compound & system & theory & remark & widest C–Si–H angle [degrees] & smallest chlorine–silicon–hydrogen angle [degrees] & widest Cl–Si–H angle [degrees] & H–Si–H interatomic angle [degrees] \\
\hline
gaseous SiH2MeCl⁻ & doublet, anion of: chloro(methyl)silane & ωB97X-D3(BJ) & the ion is at best metastable & 107 & 92 & 160 & 100 \\